DFT results

At the LAK on r2SCAN geometries level, an O atom (bonded to 2 In and 1 Zn; 2.60 Å from the defect) at an O vacancy holding one H (charge +1; as H on metal; the missing O was bonded to 3 In and 1 Zn; nearest metals In at 2.0 Å, In at 2.3 Å, Zn at 2.6 Å, In at 2.7 Å and In at 3.6 Å) in amorphous In-Zn oxide (In:Zn = 1:3) (remark: such values missed their lab check; a learned potential made the glass) shows a ¹⁷O QCC (C_Q) of -2.91 MHz.

At the LAK on r2SCAN geometries level, an O atom (bonded to 1 In and 3 Zn at 1.89 to 2.14 Å) in amorphous In-Zn oxide (In:Zn = 1:1) (defect-free, quenched sample 7) (remark: such values missed their lab check; a learned potential made the glass) shows a ¹⁷O QCC (C_Q) of -2.28 MHz.

At the r2SCAN with semicore states level, an O atom (bonded to 2 In and 1 Ga at 2.07 to 2.28 Å) in a-InGaZnO (In:Ga:Zn = 10:1:1) (defect-free, quenched sample 7) (remark: such values missed their lab check; a learned potential made the glass) shows a ¹⁷O QCC (C_Q) of -4.14 MHz.

At the LAK on r2SCAN geometries level, an O atom (bonded to 4 Zn; 3.40 Å from the defect) at interstitial H (charge +1; as a hydroxyl; nearest metals Zn at 2.4 Å, Zn at 2.6 Å, Zn at 3.1 Å, Ga at 3.1 Å and Zn at 3.1 Å) in amorphous oxide of Ga and Zn in the atomic ratio 1:5 (remark: such values missed their lab check; a learned potential made the glass) shows a ¹⁷O QCC (C_Q) of 1.29 MHz.